Computed values

Q: What does r2SCAN+rVV10//rev-vdW-DF2 give for the dissociation of adsorbed CH2C(O)CHC(CH2)O into adsorbed CH2C(O)CHC(CH)O and H on Ru(10-11) (remark: not checked against measurements)?
A: The reaction energy relative to isolated adsorbed species, without coadsorbate interactions is 0.07 eV.